HfLaSbO6 (P6322, hexagonal) was studied in r2SCAN, where its formation energy from the elements equals -2.94 eV atom⁻¹.

Within r2SCAN+rVV10, indium hydroxide (R3c, rhombohedral) is found to have a formation energy from the elements of -1.37 eV atom⁻¹. Experimentally, In(OH)3 (Im-3) has a formation enthalpy of -895 kJ/mol (298 K).

Mo3LiAsS5 (Cm, monoclinic) was studied in r2SCAN, where its formation energy from the elements equals -0.93 eV atom⁻¹.

Li2SiP2 (I-42d) was studied in r2SCAN, where its formation energy from the elements equals -0.58 eV atom⁻¹.

Within HSE06+D3, Fe(OH)Cl2·H2O (P1, triclinic) is found to have a formation energy from the elements of -1.19 eV atom⁻¹.

AsSeI (R-3m, rhombohedral) was studied in optB86b-vdW, where its formation energy from the elements equals -0.15 eV atom⁻¹.

RbCuF4 (P42/m) was studied in PBE0, where its formation energy from the elements equals -1.99 eV atom⁻¹.

Os2ZrSi2 (I4/mmm, tetragonal) was studied in r2SCAN, where its formation energy from the elements equals -0.66 eV atom⁻¹.